rev-vdW-DF2 predicts that cobalt interstitial embedded in the layer of an unsupported 2H-MoTe₂ monolayer (remark: not checked against measurements) has an E_f (q = 0) vs. hcp Co of 1.28 eV.